First-principles data

YFeTl5 (I4/mmm) / HSE / calculated energy gap 0.00 eV